Computed values

At the LAK on r2SCAN geometries level, an O atom (bonded to 1 In, 1 Ga and 2 Zn; 3.73 Å from the defect) at an O vacancy holding two H (charge +2; as one H on metal and a hydroxyl; the missing O was bonded to 2 In and 1 Zn; nearest metals In at 2.0 Å, Zn at 2.5 Å, Zn at 2.8 Å, Zn at 3.7 Å and Ga at 4.0 Å) in amorphous InGaZnO<sub>4</sub> with a low mass density of 4.75 g cm⁻³ (remark: such values missed their lab check; a learned potential made the glass; includes a lasting rearrangement of the glass) shows a quadrupole coupling C_Q of ¹⁷O of 3.57 MHz.